Calculated properties

Within PET-OMAD-S+D3(BJ) (machine-learned potential), trigonal Mg3SeTe2 [P3m1] is found to have a volume of 30 Å³/atom. orthorhombic FeCoPdNi [Pmmm] was studied in MACE-MPA-0 (machine-learned potential), where its volume equals 13 Å³/atom.